{"compound": "ordered SrZr0.5Hf0.5O3", "space_group": "I4/m", "method": "PBEsol", "formation energy [eV/atom]": -3.42}
{"compound": "SiTe2", "space_group": "I-42d", "system": "(110) surface plane, 15.5 Å slab", "method": "PBEsol", "surface energy [J/m2]": 0.47}
{"compound": "TiN", "space_group": "P63/mmc", "method": "PBE", "density of states within about 0.4 eV of the Fermi level [states/eV per atom]": 0.388}
{"compound": "MgTe", "space_group": "I4/mmm", "system": "Al_Mg center, +1.5% biaxial strain in the (001) plane, 1/16 doping", "method": "PBEsol", "lattice constant a [Å]": 4.239, "lattice constant c [Å]": 5.852, "mean distance from the doped site to its 6 nearest neighbours [Å]": 2.894, "change in volume per atom [%]": -0.175}
{"compound": "InGaNAs", "space_group": "R3m", "system": "(11-20) surface plane, 5.6 Å slab", "method": "r²SCAN+D3(BJ)", "ionization potential [eV]": 4.90}
{"compound": "Mg2CdZn2O5", "space_group": "R3m", "system": "neutral Zn interstitial, 30-atom cell", "method": "HSE06@PBE", "calculated widest gap near the Fermi level [eV]": 1.191, "calculated gap between filled and empty levels [eV]": 1.191}
{"compound": "AgCuAl", "space_group": "Imm2", "system": "neutral Al-on-Cu antisite, 27-atom cell", "method": "AM05", "density of states within about 0.4 eV of the Fermi level [states/eV per atom]": 0.229}
{"compound": "Si2N2O", "system": "(110) film, about 9 Å thick", "method": "PBE", "electron affinity [eV]": 3.03}
{"compound": "cubic BaF2", "space_group": "Fm-3m", "method": "PBEsol", "mean electronic relative permittivity": 2.416, "long-wavelength refractive index (mean over directions)": 1.554, "birefringence (extraordinary less ordinary index)": 0.000, "experimental value": "electronic permittivity 2.16, refractive index 1.4744 (cubic, single crystal, at 589 nm, 298 K)"}
{"compound": "ordered Hg0.5Zn0.5Te", "space_group": "R3m", "system": "(11-20) surface plane, 6.7 Å slab", "method": "LDA", "calculated band gap [eV]": 1.23}
{"compound": "Ru2ZnSi", "space_group": "P4/mmm", "system": "(110) surface plane, 4.1 Å slab", "method": "PBEsol", "density of states within about 0.2 eV of the Fermi level [states/eV per atom]": 1.367}
{"compound": "Pd3PtHg2Te6", "space_group": "C2/m", "method": "r2SCAN", "volume [Å³/atom]": 25.3}